Simulation summary

PBEsol gives Zr₂Si₃C₅ (space group I4̄m2) (constrained to the Ti₂Si₃C₅ lattice) a near-Fermi-level density of states (DOS, window half-width ≈ 0.2 eV) of 0.122 states/eV per atom. r2SCAN gives Mn2Co3Al (space group Cmmm) (+0.75% biaxial strain in the (100) plane) a near-Fermi-level density of states (DOS, window half-width ≈ 0.2 eV) of 0.445 states/eV per atom, a near-EF spin polarization of 52.87 %, a largest local spin magnetic moment μ_spin of 3.033 μB, a strain energy Es of 1.741 meV atom⁻¹ and a mean biaxial stress (tension positive) of 3.129 GPa. r2SCAN predicts that Zr2ZnGa (space group P4/mmm) has a near-Fermi-level density of states (DOS, window half-width ≈ 0.2 eV) of 0.741 states/eV per atom, a mean magnitude of the group velocity on the Fermi surface of 3.517 10⁵ m/s, a direction-averaged Drude plasma frequency of 4.105 eV, a ħω_p,ab of 4.700 eV, a bare c-axis plasma frequency ωp,c of 2.526 eV and a direction-averaged ρλ of 11.96 10⁻¹⁶ Ω m². LDA gives the rhodium silicide RhSi₂ (space group Fm3̄m) a volume of 15 Å³/atom. SevenNet-0 (machine-learned potential) gives the barium platinum phosphide Ba₄PtP (space group P2/m) a volume of 52 Å³/atom. HSE06 predicts that KAlSeTe (space group I212121) has a calculated direct band gap of 3.407 eV. PET-OMat-S (machine-learned potential) gives Sr2N2H (space group C2/c) a volume of 18 Å³/atom. PBEsol predicts that the Cs-Rb-Li-Bi compound CsRbLiBi (space group P2₁/m) (remark: doubtful) has a ⟨ε∞⟩ of 7.532 and a long-wavelength index of refraction (isotropic average) of 2.744. HSE06 predicts that the tin tantalum niobium oxide SnTaNbO₆ (space group Cm) ((001) in-plane biaxial strain of +1%, no out-of-plane cell relaxation) (remark: doubtful: a control may not isolate what it is meant to, or may not be quite as described) has a lowest q = 0 optical phonon frequency ν_opt (minus sign if imaginary) of -69.22 cm^-1. r2SCAN+SOC gives the Nb-W-Mo compound NbW₂Mo₉ (space group Immm) ((010) in-plane biaxial strain of +1.5%, no out-of-plane cell relaxation) a near-Fermi-level density of states (DOS, window half-width ≈ 0.4 eV) of 0.540 states/eV per atom, a strain energy Es of 13.43 meV atom⁻¹ and a mean biaxial stress (tension positive) of 8.672 GPa. r2SCAN predicts that the yttrium indium gallium nitride Y₂In₂GaN₅ (space group R3̄m) (-2.25% (101̄0) biaxial strain) has a lowest q = 0 optical phonon frequency ν_opt (minus sign if imaginary) of 28.89 cm^-1. r2SCAN predicts that Sn₃TiS₂Se₃ (space group P3m1) (remark: doubtful: it includes the strain energy of another functional's geometry) has an enthalpy of formation of -0.5 eV/atom. r2SCAN+SOC predicts that the tantalum vanadium nitride TaVN₂ (space group Pmm2) has a volume of 10 Å³/atom. Experiment gives Al2Se3 (defect wurtzite, P63mc) a band gap of 3.1 eV (300 K). LDA predicts that the aluminum selenide Al₂Se₃ (space group Imm2) has a calculated direct band gap of 1.277 eV. HSE06 gives the cesium copper gold oxide Cs₂CuAuO₄ (space group Amm2) a volume of 24 Å³/atom. PBEsol predicts that stannite CuZn₂GaSe₄ (remark: without LO-TO splitting) has a top zone-centre optical mode of 241 cm^-1. HSE06 predicts that Rb2AgRhF6 (space group Fm-3m) has a calculated Eg of 3.8 eV. PBEsol gives Sc4Ag4AlGa3 (space group Imm2) an enthalpy of formation of -0.5 eV/atom. TASK gives ordered SnS₀.₂₅Se₀.₅Te₀.₂₅ (space group P2/m) (constrained to the Pb₄SSe₂Te lattice) a calculated Eg of 0.2 eV. LDA gives the Hf-Ni-Zn compound HfNiZn₂ (space group F4̄3m) a volume of 14 Å³/atom. SevenNet-0 (machine-learned potential) predicts that Ga₂Si₂O₇ (space group C2/m) has a lowest q = 0 optical phonon frequency ν_opt (minus sign if imaginary) of 79.94 cm^-1. PET-OMAD-S+D3(BJ) (machine-learned potential) predicts that Li2In2Se3Te (space group C2) has an enthalpy of formation of -0.7 eV/atom. r2SCAN gives Ag2CuSbS4 (space group I-4) a calculated Eg of 0.2 eV. HSE06 gives K2Tl2SeS3 (space group Fmm2) a calculated Eg of 2.2 eV.